We ran PBEsol on Sc5In6 in Immm and found that its ΔHf is -0.42 eV/atom.

We ran r2SCAN on CuZn3InS5 in P1 and found that its ΔHf is -0.84 eV/atom.